DFT results

CuPt-ordered Ga2PAs (+1.5% biaxial strain in the (0001) plane) was studied in PET-MAD-S 1.6 (machine-learned potential) (remark: without LO-TO splitting), where its highest phonon wavenumber at q = 0 (without LO–TO splitting) equals 340 cm-1.